Calculations on S on C's site next to interstitial C in 4H-SiC [P63mc] (on the hexagonal site of C, net spin 0 μB at charge 0 and 1 μB at charge -1) with DD-r2SCAN (remark: it has rearranged away from the named sites) yield a mass-weighted lattice relaxation ΔQ between the 0 and -1 charge states of 1.14 amu^½ Å and a maximum displacement of any atom between the q = 0 and q = -1 geometries of 0.14 Å.
With r2SCAN on r2SCAN+rVV10 geometries, we obtain for a surface O atom (bonded to Sn, and to W of the adsorbate; 0.1 Å above the adsorbate-free surface's top heavy atom) beside the adsorbed product of the step O-H* + WF6 → O-WF5* + HF on hydroxylated rutile SnO$_2$(110) with terminal OH groups at 4.7 per nm² and bridging OH groups at 4.7 per nm² (coverage 0.78 per nm²) (remark: the product may have lower forms) a ground-state Bader charge of O of -1.05 e and an O Bader charge (core-hole state, incl. hole charge) of -0.67 e.
With PBEsol on HSE06 geometries, we obtain for an O vacancy (charge 0; 5.5 Å into the amorphous SiO2 from the interface; nearest its centre are Si at 1.3 Å, Si at 1.4 Å and O at 2.2 Å) in a stack of GaN(1-100) with an overlayer of SiO$_2$ (remark: atoms' shifts narrowly missed their lab check; one small model of the interface) an initial-state O 1s XPS shift produced by the defect at a single atomic site 2.7 Å from its center of 0.04 eV, an initial-state Si 2p XPS shift produced by the defect at a single atomic site 3.5 Å from its center of 0.11 eV, an initial-state Si 2p XPS shift produced by the defect at a single atomic site 3.6 Å from its center of 0.07 eV, an initial-state ΔBE(O 1s) due to the defect (avg. of 2 atoms, 3.6 Å from defect center) of 0.06 eV, an initial-state O 1s XPS shift produced by the defect at a single atomic site 3.7 Å from its center of -0.03 eV and an initial-state Si 2p XPS shift produced by the defect at a single atomic site 3.8 Å from its center of -0.06 eV.
Calculations on an O atom (bonded to 1 In and 3 Zn; 3.91 Å from the defect) at interstitial H (charge +1; as a hydroxyl; nearest metals Zn at 2.3 Å, Zn at 2.5 Å, Zn at 2.5 Å, In at 2.6 Å and Zn at 2.7 Å) in amorphous In-Zn mixed oxide with a molar In-to-Zn ratio of 1:2 with r²SCAN (remark: not checked against measurements; a learned potential made the glass; without the cell's charged background, about 0.2 eV higher per unit of positive charge; with the core hole its sign may differ) yield an O 1s XPS binding energy shift (initial-state approximation) referenced to the mean of all O sites in the defect-free film of 0.54 eV and an initial-state O 1s core-level binding energy shift relative to the same atom in the defect-free structure of 0.21 eV.
With r2SCAN on an unrelaxed geometry taken from a crystal, we obtain for gaseous Fe(C5H6ClO2)3 (C5H6ClO2 has SMILES CC(=O)C(Cl)=C(C)[O-]) (from the crystal with space group C2/c, 2 formula units per primitive cell) a ΔE(S = 5/2 → S = 3/2) of 86 kJ mol⁻¹ and a ΔE(S = 5/2 → S = 1/2) of 86 kJ mol⁻¹.
Calculations on a Ga atom (bonded to 4 O at 1.80 to 1.87 Å) (the lower in coupling of 2 such) in amorphous Ga-Zn oxide (Ga:Zn = 5:1) (defect-free, quenched sample 3) with HSE06 on r2SCAN geometries (remark: such values missed their lab check; a learned potential made the glass) yield a ⁷¹Ga quadrupole coupling C_Q (eQV_zz/h) of -12.7 MHz.
With HSE, we obtain for interstitial O in wurtzite ZnO (net spin 1 μB at charge +1 and 0 μB at charge 0) a (+1/0) charge transition level above the VBM of 0.66 eV and a (+1/0) charge transition level below the CBM of 1.89 eV.
Calculations on the reaction Ge-Se + H2 → Ge-H + H-Se of one molecule with one Ge-Se bond in amorphous GeSe (at one 2.52 Å bond picked as typical, with the attacked Ge bonded to 3 Se, and the leaving Se to 2 Ge at an angle of 109° to the bond) with PBE0-D3(BJ) on r2SCAN+rVV10 geometries (remark: barely checked against measurements; a learned potential made the glass; probably about 0.2 eV too low, to judge by coupled cluster on molecules; the attacked bond doesn't fully break; includes a lasting rearrangement of the glass) yield a TS energy (relative to the isolated molecule and bare glass) of 1.62 eV.
Calculations on a bilayer of BiTeBr (Te-Bi-Br from the bottom) on BiTeBr (Br-Bi-Te from the bottom) sliding from AcB CbA to AcB AcB stacking (sites lettered from the bottom, anions in capitals) with rev-vdW-DF2 (remark: not checked against measurements; sensitive to the choice of valence shells) yield an interlayer binding energy (in AcB AcB stacking) of 17.53 meV/Å², a sliding barrier (out of AcB AcB stacking) of 36.76 meV per unit cell, a sliding barrier per area (out of AcB AcB stacking) of 2.318 meV/Å², a sliding barrier (out of AcB CbA stacking) of 14.34 meV per unit cell and a peak interlayer shear stress (out of AcB AcB stacking) of 454 MPa.
Calculations on trisilylamine adsorbed on Ge(100)-(2×1), with one Cl on each dimer atom (coverage 0.78 per nm², reacted: split into Si3NH8Cl (with Cl from the surface, unbound) and H (on Ge), 1 Si-H bond opened) with RPBE-D3//r2SCAN+rVV10 (remark: not checked against measurements; other products may be lower) yield a reactive adsorption energy from the gas (negative if exothermic) of -0.77 eV.
Calculations on TaSi$_2$ [No. 180] (C40 structure, in tension along [2-1-10], other stresses relaxed) with r²SCAN yield a Cauchy stress at 15% tensile strain of 29.0 GPa, a Cauchy stress at 17.5% tensile strain of 29.7 GPa, a Cauchy stress at 20% tensile strain of 29.6 GPa and a Cauchy stress at 22.5% tensile strain of 28.6 GPa.
Calculations on the reaction HCHO* → CH2* + O* on Hf/N-terminated HfN(100) with RPBE//rev-vdW-DF2 yield an energy barrier for the surface reaction from the adsorbed initial state of 0.88 eV and an E$_{TS}$ relative to the gas-phase reactant of -1.00 eV.
With HSE, we obtain for a Fe–H defect pair ($\mathrm{Fe_{Ga}}$–$\mathrm{H_{i}}$) in monoclinic Ga$_2$O$_3$ (on the Ga site with 6 O neighbours at a mean 2.00 Å, net spin 5 μB at charge +1 and 4 μB at charge 0, in a metastable form at charge +1) (remark: such energies were too low in their lab check) a vertical emission energy for radiative electron capture at charge state +1 of 0.17 eV and a vertical absorption energy for exciting an electron from the defect at charge 0 to the conduction band of 2.16 eV.
With RPBE, we obtain for diffusion of the interstitial C along the coincidence interface of tetragonal MoSi2(110) with Ru(0001) (matched at 7:19 surface cells, rotated by 4.2°, Ru strained by 1.6% and 1.3%) (remark: the same calculation in r2SCAN missed its lab check; an idealized interface) a [-111] migration barrier of 1.39 eV, a migration energy in the plane, orthogonal to [-111] of 1.39 eV, an excess migration barrier over bulk for the easiest direction of 1.03 eV and a migration barrier in the easiest direction minus the bulk's, plus the segregation energy of -2.25 eV.
With LAK on r2SCAN geometries, we obtain for an O atom (bonded to 2 In, 1 Ga and 1 Zn; 3.06 Å from the defect) at an O vacancy holding one H (charge -1; as H on metal; the missing O was bonded to 2 In and 2 Ga; nearest metals Ga at 1.6 Å, Ga at 1.7 Å, In at 2.5 Å, In at 2.9 Å and In at 3.5 Å) in amorphous mixed oxide of indium, gallium and zinc in the atomic proportions 3:2:1 (remark: such values missed their lab check; a learned potential made the glass; metals trap two of the electrons, and in HSE06 such forms are almost never as stable as charge +1; includes a lasting rearrangement of the glass) a ¹⁷O NMR quadrupolar coupling parameter C_Q of -2.49 MHz.
Calculations on an O atom (neighbours Zn at 2.08 Å (which has 5 O), In at 2.15 Å (6 O), In at 2.20 Å (5 O), In at 2.40 Å (5 O), In at 2.42 Å (6 O)) in amorphous In-Zn mixed oxide with a molar In-to-Zn ratio of 2:1 (defect-free, quenched sample 5, 1 eV broadening, energy scale calibrated to ZnO's measured peak) with r2SCAN with half a core hole (remark: such values missed their lab check; a learned potential made the glass) yield a photon energy at which the O K-edge absorption cross section first reaches 0.25 Mb of 531.39 eV, a centre of gravity of the oxygen K-edge X-ray absorption spectrum over 528–548 eV of 538.21 eV, an O K-edge XANES peak energy (peak 1 of 2) of 534.8 eV and an O K-edge XAS peak position (peak 2 of 2) of 538.6 eV.
With HSE, we obtain for a Li substitutional on Mg in Mg$_3$CdTe$_4$ [No. 215] (an ordered alloy, with the pure elements as reservoirs) (remark: not checked against measurements) an E$_{form}$ (E$_F$ at midgap) of 0.49 eV, a stable charge state q at midgap E$_F$ of -1 e, a charge-state +1 formation energy (E$_F$ at the VB maximum) of 1.03 eV and a charge-state -1 formation energy (E$_F$ at the VB maximum) of 1.86 eV.
With r2SCAN+rVV10//rev-vdW-DF2, we obtain for Zr(MeCp)2(CH3) adsorbed on Al-terminated D023-ZrAl3(110) (remark: the same calculation in rev-vdW-DF2 missed its lab check; some starts fell apart, so it may be short-lived) an energy of formation from Zr(s), CH$_4$(g) and H$_2$(g) of 11.31 eV.
With RPBE, we obtain for interstitial B at the Σ9 (221)[1-10] symmetric tilt grain boundary in fluorite CoSi2 (one solute atom per 1.27 nm²) (remark: not checked against measurements; it's nearly two separate defects in one place; on the faces it's nearly two separate defects) a ΔW$_{sep}$ per solute atom (Rice-Wang), solute at the most stable site of either fracture surface, negative for embrittlement of -0.81 eV.
Calculations on V_Si near the interface of Al$_2$O$_3$ on the 4H polytype of SiC, (0001) face (3.3 Å into the 4H-SiC from interface 1, the Si face, (0001), of 4H-SiC against Al2O3, at a site bonded to 4 C) with HSE (remark: one site in one model; a metastable level; the defect moves or rebonds away from this site; this method missed its lab check) yield a vertical transition level for charge +1 to 0 above the VBM of 4H-SiC of 2.69 eV, an ionic relaxation energy in charge state 0 after a vertical transition from charge state +1 of 0.58 eV, a vertical transition level for charge 0 to +1 above the VBM of 4H-SiC of 1.54 eV, an ionic relaxation energy in charge state +1 after a vertical transition from charge state 0 of 0.57 eV and a 1D configuration coordinate offset ΔQ, charge states +1/0 of 2.0 amu^½ Å.
Calculations on the gas-phase dissociative electron attachment e⁻ + VHEt3 → VEt3 + H⁻ with B2GP-PLYP-D3(BJ)//ωB97X-D3(BJ) (remark: not checked against measurements) yield a minimum energy thermochemically required for the reaction at 0 K of 1.75 eV.
With r²SCAN, we obtain for a freestanding (0001) thin film (t = 1.9 nm) of VSi$_2$ [No. 180] (9 atomic layers) (remark: magnetic here, unlike the bulk, perhaps spuriously) a maximum atomic magnetic moment of 1.40 Bohr magnetons, a lowest signed atom-resolved magnetic moment (positive along the largest moment) of -0.02 Bohr magnetons and a sum of local magnetic moments per 27-atom cell of 4.10 Bohr magnetons.
Calculations on the reaction Zn-O + H2S → Zn-SH + H-O of one molecule with one Zn-O bond in glassy InGaZnO$_4$ (at one 1.92 Å bond picked as typical, with the attacked Zn bonded to 4 O, and the leaving O to 1 Ga, 1 Zn and 1 In at angles of 110° and 113° to the bond) with r2SCAN+rVV10 (remark: not checked against measurements; a learned potential made the glass; other bonds change too; the search is unsure in glasses with a metal) yield an energy of the unreacted molecule adjacent to the bond vs. the isolated molecule and guest-free glass of 3.70 eV.
With r²SCAN, we obtain for an In atom (bonded to 4 O; to 5 O without the defect; 2.58 Å from the defect) at an O vacancy (charge +2; the missing O was bonded to 4 In; nearest metals In at 2.2 Å, In at 2.6 Å, In at 2.7 Å, In at 3.1 Å and In at 3.6 Å) in amorphous mixed oxide of indium, gallium and zinc in the atomic proportions 3:1:1 (remark: such values missed their lab check, which had only other elements; a learned potential made the glass) a ¹¹⁵In quadrupolar coupling constant C_Q of 289 MHz and a η (EFG) of 0.40.
With r²SCAN, we obtain for an O atom (bonded to 3 Ga; to 4 Ga without the defect; 2.69 Å from the defect) at interstitial H (charge +1; as a hydroxyl; nearest metals Ga at 2.4 Å, Ga at 2.6 Å, Zn at 2.6 Å, Ga at 2.6 Å and Zn at 3.2 Å) in amorphous Ga-Zn mixed oxide with a molar Ga-to-Zn ratio of 2:1 (remark: not checked against measurements; a learned potential made the glass; without the cell's charged background, about 0.2 eV higher per unit of positive charge; with the core hole its sign may differ) an O 1s XPS binding energy shift (initial-state approximation) referenced to the mean of all O sites in the defect-free film of 0.11 eV and an initial-state O 1s core-level binding energy shift relative to the same atom in the defect-free structure of -0.11 eV.
Calculations on a Li substitutional on Mo in 3R-MoS$_2$ with r2SCAN+rVV10 (remark: this charge state isn't settled) yield a lithium Bader net charge at a total defect charge of -1 of 0.88 e and a lithium Bader net charge at a total defect charge of -2 of 0.88 e.
With HSE, we obtain for a Si atom (bonded to 1 H at 1.48 Å, 2 O at 1.64 to 1.65 Å and 1 Si at 2.31 Å; bonded to the added H; 0.2 Å into the Si0.75Ge0.25 from the interface) at interstitial H (charge 0; spin moment 1 μB; 0.6 Å into the amorphous SiO2 from the interface) in a stack of SiO$_2$/Si$_{0.75}$Ge$_{0.25}$(001) strained to Si (remark: one small model of the interface; the alloy is an ordered stand-in; includes a wider rearrangement of the stack) an IAO partial charge on Si in the ground state of 1.13 e.
With r2SCAN-D4//ωB97X-D3(BJ), we obtain for the vapor-phase ligand metathesis of Ti(CH3)Cl3 with AlCl3 giving TiCl4 and Al(CH3)Cl2 (remark: not checked against measurements) an enthalpy barrier at 298 K with respect to the free reactants on the singlet potential energy surface of -2.8 kJ mol⁻¹.
With RPBE on r2SCAN geometries, we obtain for Ca migration by the vacancy mechanism in RhSi [Pnma] (on Si's site, paired with a vacancy of Si, axes b < a < c) (remark: the same calculation in r2SCAN missed its lab check; an upper bound) a diffusion activation energy at constant vacancy concentration of 0.66 eV.
Calculations on W–O bond cleavage in WO$_2$(OH)-OWO$_2$OH (a cluster model of WO$_3$) by HF$_2$⁻ in aqueous solution (4 further explicit waters, etchant at 1 mol/L, a path on which the metal first binds the new group) with B3LYP-D4/C-PCM (remark: this method missed its lab check; the metal has fewer neighbors than in many solids, so may react far more easily than its film; the metal may hold too few waters; ωB97M-V's barriers on metals are below measured ones; forms with a further bridge, which can be much lower, were left out) yield a free energy difference at 25 °C between the two points that fix the ωB97M-V barrier (upper minus lower) of 36.1 kJ mol⁻¹.
With harmonic transition-state theory on r2SCAN+rVV10//rev-vdW-DF2, we obtain for the reaction Ni(dmap)2* → Ni(dmap)* + dmap* on Al/Ni-terminated NiAl(110) precovered with 4.9 C2H5 per nm² (1.64 nm² cell, dmap: 1-dimethylamino-2-propoxide) (remark: the same calculation in rev-vdW-DF2 missed its lab check on clean surfaces' barriers; the layer rearranges into a higher form than its reference, and a lower one may exist; any barrier to entering the layer is left out; the saddle is mainly another motion than the bond's breaking; may be too fast, as any rise to the separated fragments isn't counted; DFT didn't follow the whole path) a common logarithm of the reaction probability per surface collision from the gas phase at 300 °C, layer blocking not included of -4.4.
With a mean-field microkinetic model on r2SCAN+rVV10//rev-vdW-DF2 (worse than guessing on published processes), we obtain for Ru deposition on an Ru(10-11) substrate by thermal ALD with sequential exposures to Ru(1,3-C6H8)(CO)$_3$ and CH$_3$OH (doses: 10 Pa for 2 s then 100 Pa for 10 s, with 5 s purges, chd: 1,3-cyclohexadiene) (remark: this model missed its lab check; the precursor already loosens a ligand as it lands; the model has no sink for the precursor's carbon, so any that stays limits growth; unlimited, CVD-like growth from an endless supply of gas, with solid C favoured) a net number of Ru atoms deposited per unit area per cycle at 100 °C of 0.35 atoms/nm².